Simulation summary

r²SCAN with HSE06 band edges gives Pt on Ta's site in ferroelectric LiTaO3 (space group R3c) (remark: a further charge may be stable) a lowest stable charge of -3 e.
DD-RSH-CAM predicts that Cr(i) in ordered Ga0.875Al0.125As (space group F-43m) (an ordered alloy) (remark: a lower state may be missing; a further charge may be stable; this method missed its lab check) has a lowest stable charge of 0.00 e.